With r2SCAN+rVV10, we obtain for a C atom (in C4H13N2Si; bonded to 3 H and N; one of 4 alike) of the adsorbed product of the step Si-H* + SiH(NMe2)3 → Si-SiH(NMe2)2* + HNMe2 on dimerized (100) surface of Si$_{0.5}$Ge$_{0.5}$ with (2×1) periodicity and one hydrogen atom adsorbed on each dimer atom (coverage 0.82 per nm²) (remark: one random arrangement of the alloy; the product may have lower forms) a minimum bond distance r$_{min}$(C–H) of 1.09 angstrom, a d$_{max}$(C–H) of 1.10 angstrom, a length of the C–N bond of 1.45 angstrom and a height z (z = 0 at the top heavy atom of the adsorbate-free surface) of 3.9 angstrom.

With r2SCAN+rVV10, we obtain for a C atom (bonded to 3 H and Al; C-Al 1.97 Å) of intact adsorbed AlMe2Cl on AlN(10-10), with one NH2 on each top Al and one H on each top N (coverage 1.08 per nm²) a minimum bond distance r$_{min}$(C–H) of 1.09 angstrom, a d$_{max}$(C–H) of 1.10 angstrom and a height z (z = 0 at the top heavy atom of the adsorbate-free surface) of 1.7 angstrom.